Simulation summary

DFT-PBEsol gives monoclinic Ca4IrN3 (space group #11) a ρ_calc of 4.64 g cm⁻³ and a DOS at the Fermi level of 0.10 per eV per atom.
r2SCAN+rVV10 predicts that orthorhombic AsTeI (space group #31) has a ρ_calc of 5.63 g cm⁻³, an energy relative to competing phases of 44 meV atom⁻¹ and an atomization energy per atom of 2.42 eV/atom.
r2SCAN+rVV10 predicts that trigonal Li2CaS2 (space group #164) has a ρ_calc of 2.14 g cm⁻³, an energy relative to competing phases of 5 meV atom⁻¹ and an atomization energy per atom of 4.22 eV/atom.
r2SCAN+rVV10 gives tetragonal CaHgCl4 (space group #88) a ρ_calc of 4.22 g cm⁻³ and an atomization energy per atom of 3.17 eV/atom.
DFT (r2SCAN) gives Na3SbSeS3 (space group R3m) a ρ_calc of 3.16 g cm⁻³, an energy relative to competing phases of 3 meV atom⁻¹ and an atomization energy per atom of 3.07 eV/atom.
DFT (r2SCAN) predicts that orthorhombic LaB2C4 (space group #63) has a ρ_calc of 4.07 g cm⁻³, an energy relative to competing phases of 53 meV atom⁻¹, an atomization energy per atom of 6.99 eV/atom and a DOS at the Fermi level of 0.24 per eV per atom.
DFT (r2SCAN) predicts that tetragonal K3BaMgAu (space group #129) has a ρ_calc of 2.48 g cm⁻³, an energy relative to competing phases of 5 meV atom⁻¹, an atomization energy per atom of 1.91 eV/atom and a DOS at the Fermi level of 0.69 per eV per atom.
DFT (r2SCAN) gives hexagonal Li2O2 (lithium peroxide) (space group #189) a ρ_calc of 2.37 g cm⁻³, an energy relative to competing phases of 14 meV atom⁻¹ and an atomization energy per atom of 3.72 eV/atom. As measured, Li2O2 (P63/mmc) has a density of 2.36 g/cm³ (given as specific gravity).
r2SCAN+rVV10 gives trigonal AlGe2HTe (space group #156) a ρ_calc of 4.24 g cm⁻³, an energy relative to competing phases of 52 meV atom⁻¹ and an atomization energy per atom of 3.49 eV/atom.
r2SCAN+rVV10 predicts that monoclinic Hg3Ta2O2F8 (space group #14) has a ρ_calc of 7.48 g cm⁻³ and an atomization energy per atom of 4.76 eV/atom.
DFT (r2SCAN) gives orthorhombic SrGeOSe2 (space group #19) a ρ_calc of 4.45 g cm⁻³, an energy relative to competing phases of -34 meV atom⁻¹ and an atomization energy per atom of 4.36 eV/atom. In the lab, it shows a density of 4.6 g/cm³ (orthorhombic, X-ray diffraction).
DFT (r2SCAN) gives NiBeAs (space group F-43m) a ρ_calc of 6.28 g cm⁻³, an atomization energy per atom of 4.04 eV/atom and a DOS at the Fermi level of 0.352 per eV per atom.
r2SCAN+rVV10 predicts that KSbP2Se6 (space group P21) has a ρ_calc of 4.21 g cm⁻³, an energy relative to competing phases of -26 meV atom⁻¹ and an atomization energy per atom of 3.15 eV/atom.
DFT (r2SCAN) predicts that rhombohedral Na3HS (space group #167) has a ρ_calc of 1.95 g cm⁻³, an energy relative to competing phases of 51 meV atom⁻¹ and an atomization energy per atom of 2.53 eV/atom.
DFT (r2SCAN) predicts that monoclinic Tm2Cd5Zn2 (space group #12) has a ρ_calc of 9.23 g cm⁻³, an energy relative to competing phases of 26 meV atom⁻¹ and a DOS at the Fermi level of 0.30 per eV per atom.
r2SCAN+rVV10 gives LuAsO4 (space group I41/amd) a ρ_calc of 6.97 g cm⁻³, an energy relative to competing phases of -227 meV atom⁻¹ and an atomization energy per atom of 5.81 eV/atom.
DFT-PBEsol gives tetragonal Tl2Ba2CuO6 (Tl-2201) (space group #139) a ρ_calc of 8.16 g cm⁻³ and a DOS at the Fermi level of 0.12 per eV per atom. Experimentally, Tl2Ba2CuO6 (I4/mmm) has a density of 8.06 g/cm³.
r2SCAN+rVV10 predicts that tetragonal SrZnBi2 (space group #139) has a ρ_calc of 8.10 g cm⁻³, an energy relative to competing phases of 17 meV atom⁻¹, an atomization energy per atom of 2.72 eV/atom and a DOS at the Fermi level of 0.16 per eV per atom.
r2SCAN+rVV10 gives Pb2Ru(CN)6 (space group P-3) a ρ_calc of 4.51 g cm⁻³, an energy relative to competing phases of 162 meV atom⁻¹ and an atomization energy per atom of 5.72 eV/atom.
r2SCAN+rVV10 gives rhombohedral K2Ga2As2O7 (space group #166) a ρ_calc of 3.54 g cm⁻³, an energy relative to competing phases of 27 meV atom⁻¹ and an atomization energy per atom of 4.46 eV/atom.
DFT (r2SCAN) predicts that tetragonal Lu3YOs2 (space group #123) has a ρ_calc of 12.06 g cm⁻³, an energy relative to competing phases of 114 meV atom⁻¹, an atomization energy per atom of 5.77 eV/atom and a DOS at the Fermi level of 0.61 per eV per atom.
r2SCAN+rVV10 gives In13N3 (space group P3m1) a ρ_calc of 7.15 g cm⁻³, an atomization energy per atom of 3.06 eV/atom and a DOS at the Fermi level of 0.251 per eV per atom.
DFT (r2SCAN) gives hexagonal YPt2In (space group #194) a ρ_calc of 12.22 g cm⁻³, an energy relative to competing phases of -26 meV atom⁻¹, an atomization energy per atom of 5.54 eV/atom and a DOS at the Fermi level of 0.56 per eV per atom.
DFT (r2SCAN) gives hexagonal Zr3Tc2OsSn3 (space group #189) a ρ_calc of 9.78 g cm⁻³, an atomization energy per atom of 5.60 eV/atom and a DOS at the Fermi level of 0.638 per eV per atom.